{"formula": "rutile tin(IV) oxide", "sg": "P4_2/mnm, tetragonal", "case": "tungsten at the tin position (W_Sn), charge state +2", "xc": "HSE06", "minimum principal value of the onsite force-constant tensor Φ_ii of the tungsten atom [eV/Å²]": 28.6, "W self-force constant in the principal direction of intermediate stiffness [eV/Å²]": 32.6, "largest eigenvalue of the on-site force-constant matrix of W [eV/Å²]": 44.2}
{"formula": "carbon", "sg": "Fd-3m, cubic", "case": "tungsten substitutional (W_C), +1 charge state with 1 unpaired e⁻", "xc": "HSE06", "remark": "rough, as its electronic state depends on the k-points; the force constants are rough", "minimum principal value of the onsite force-constant tensor Φ_ii of the tungsten atom [eV/Å²]": 45.5, "W self-force constant in the principal direction of intermediate stiffness [eV/Å²]": 49.3, "largest eigenvalue of the on-site force-constant matrix of W [eV/Å²]": 56.9}
{"formula": "ZnInGaO4", "sg": "R3m", "case": "W on In's site, ordered model, charge +3", "xc": "r²SCAN", "minimum principal value of the onsite force-constant tensor Φ_ii of the tungsten atom [eV/Å²]": 24.0, "W self-force constant in the principal direction of intermediate stiffness [eV/Å²]": 35.4, "largest eigenvalue of the on-site force-constant matrix of W [eV/Å²]": 35.4}
{"formula": "diamond cubic elemental silicon", "sg": "Fd-3m, cubic", "case": "tungsten substitutional (W_Si), neutral charge state, spin magnetic moment 2 μ_B", "xc": "PBEsol", "remark": "from a small supercell, whose images affect the defect strongly", "direction-independent on-site spring constant k of tungsten [eV/Å²]": 16.1}
{"formula": "diamond-cubic germanium", "case": "tungsten substitutional (W_Ge), neutral charge state, spin magnetic moment 2 μ_B", "xc": "PBEsol", "remark": "from a small supercell, whose images affect the defect strongly; the host's gap nearly or wholly closes in this functional", "direction-independent on-site spring constant k of tungsten [eV/Å²]": 15.8}
{"formula": "β-gallia", "case": "tungsten at the gallium position (W_Ga), octahedral Ga site, +3 charge state", "xc": "r²SCAN", "minimum principal value of the onsite force-constant tensor Φ_ii of the tungsten atom [eV/Å²]": 34.5, "W self-force constant in the principal direction of intermediate stiffness [eV/Å²]": 37.6, "largest eigenvalue of the on-site force-constant matrix of W [eV/Å²]": 43.7}
{"formula": "zinc-blende GaP", "sg": "F-43m", "case": "W on Ga's site, charge +1, 2 unpaired electrons", "xc": "HSE06", "remark": "from a small supercell, whose images affect the defect strongly", "direction-independent on-site spring constant k of tungsten [eV/Å²]": 19.6}
{"formula": "cubic boron monophosphide", "case": "tungsten at the boron position (W_B), net charge: +1, number of unpaired electrons: 2", "xc": "HSE06", "remark": "from a small supercell, whose images affect the defect strongly", "direction-independent on-site spring constant k of tungsten [eV/Å²]": 26.9}